| crystal | space group | system | theory | result |
|---|---|---|---|---|
| MoS8TaV2 | Pmm2 | - | PBEsol+DMFT | maximum PM-phase persistent d-shell moment 0.530 Bohr magnetons; largest equal-time local magnetic moment of any d shell 1.834 Bohr magnetons |
| Si10TaW4 | I4/mmm | Ge(Si) center (site 5 of 5), 5% Ge doping | v2-sregTM | D(E) averaged from about 0.4 eV below to about 0.4 eV above EF 0.178 states/eV per atom |
| La2Mg3Pd2 | C2/m | (100) face, t_film = 9.6 Å | DFT-PBEsol | D(E) averaged from about 0.2 eV below to about 0.2 eV above EF 0.774 states/eV per atom |
| BHfIr6Zr | F-43m | - | hybrid DFT (HSE06) | mean atomic volume 14.4 Å3/atom |